DFT results

We ran MGGAC on B1 In1 N1 P1 (C2/m) (remark: doubtful) and found that its electron effective mass m* is 0.56 m_e.
When zinc-blende TiC (F-43m) is calculated with HSE06, the calculated energy gap is 1.15 eV.
We ran HSE06 on Al2 Ge1 O7 Sn1 (Cm) and found that its crystal density is 4.684 g/cm³, its mean nearest-neighbor separation is 1.781 angstrom, its lattice parameter a is 6.579 angstrom, its length of lattice vector b is 7.764 angstrom, its c-axis lattice parameter is 5.280 angstrom and its lattice parameter β (conventional cell) is 110.1 deg.
When C1 S2 (Cmce) (at 4 GPa) is calculated with r²SCAN+D3(BJ), the mean atomic volume is 19.9 Å³ per atom.
When Hg1 Pb4 S1 Te4 (I4mm) is calculated with PET-OMat-S (machine-learned potential), the wavenumber of the lowest-lying optical phonon at the Brillouin zone centre (negative if imaginary) is -85.72 cm⁻¹.
We ran LDA+U on Cr1 Cs2 F6 Tl1 (Fm-3m) and found that its mean atomic volume is 17.8 Å³ per atom.
We ran MACE-MPA-0 (machine-learned potential) on Li2 S1 Sn1 Te2 (P3m1) and found that its formation energy from the elements is -0.60 eV per atom.
We ran SCAN on YGe2 (P6/mmm) (on the lattice of YSi2) and found that its electronic density of states near the Fermi level (within about 0.2 eV) is 0.527 states/eV per atom and its mean Fermi velocity ⟨vF⟩ is 7.430 10⁵ m/s.
We ran PBEsol on Fe13 Ge3 (Pm-3m) (-1.5% uniaxial strain along [110]) and found that its electronic density of states near the Fermi level (within about 0.4 eV) is 0.976 states/eV per atom, its spin polarisation near the Fermi level is -0.14 %, its maximum spin magnetic moment on a single atom is 2.482 μB, its ΔE vs. the undeformed cell is 1.579 meV per atom and its uniaxial stress σ (positive in tension) is -3.002 GPa.
We ran MACE-MPA-0 (machine-learned potential) on Al4 Co2 Fe1 (I4mm) and found that its G_Hill is 36.12 GPa, its E_Hill is 97.45 GPa and its Poisson's ratio (Hill) is 0.349.
We ran rVV10 on C2 N2 S4 (P21/c) and found that its formation energy from the elements is 0.25 eV per atom.
When As3 In7 P4 (R3m) (R3m order with 14% unlike pairs) is calculated with GFN1-xTB (tight binding), the total energy minus that of the R3m configuration in which 29% of pairs are unlike is 1.877 meV per atom.
When La1 O6 Sc1 W1 (P312) (on the lattice of LaAlWO6) is calculated with HSE06, the calculated energy gap is 4.83 eV.
We ran PET-OMat-S (machine-learned potential) on FeHf2Ga2 (P4/mbm) and found that its elastic stiffness c11 is -25.34 GPa, its elastic stiffness c12 is 248.8 GPa, its elastic stiffness c13 is 96.94 GPa, its elastic stiffness c33 is 196.7 GPa and its elastic stiffness c44 is 112.9 GPa.
We ran r2SCAN on Nb2 O6 Sn1 (C2/c) and found that its formation energy from the elements is -2.64 eV per atom.
We ran r2SCAN on rock-salt BaO (Fm-3m) (+3% shear strain between [001] and [110]) (remark: doubtful) and found that its electron effective mass m* is 0.50 m_e. Experimentally, unstrained BaO (phase not stated) has an electron mass of 0.59 m_e (600 K, Hall mobility).
When Pb3 S4 Sn1 (Pmn21) is calculated with BLYP, the calculated energy gap is 0.51 eV.
We ran EAM (force field) on Co1 Cu3 Ni1 (Imm2) and found that its bulk modulus B is 132 GPa.
We ran LDA on Mn5Pb2Al (I4/mmm) (remark: doubtful: it includes the strain energy of another functional's geometry) and found that its formation energy from the elements is 0.54 eV per atom.
When Cd2 S3 Sn4 Te3 (P2/m) (on the lattice of Sn4Ge2S3Te3) is calculated with r2SCAN, the mean nearest-neighbor separation is 2.808 angstrom and the mean distance between the cadmium site and the 6 closest atoms is 2.975 angstrom.
When Hf1 P1 Pd1 (P-62m) (on the lattice of HfPdAs) is calculated with HSE06, the electronic density of states near the Fermi level (within about 0.2 eV) is 0.422 states/eV per atom.
We ran r²SCAN+SOC on Mo1 N2 Ta3 (P3m1) (+3% biaxial strain in the (0001) plane, other dimensions held) and found that its calculated energy gap is 0.00 eV.
We ran mTASK on MgGaSiN3 (Cc) (+2% biaxial strain in the (001) plane) and found that its orientationally averaged effective hole mass (harmonic average) is 1.269 m_e.
We ran r2SCAN on Ir1 Mn1 Pd1 Ti1 (P42/mmc) and found that its mean atomic volume is 14.7 Å³ per atom.